First-principles data

CuAgCdSnS2Te2 (space group C2)
functional: r²SCAN
mean distance from the Sn site to its 2 nearest neighbours: 2.485 Å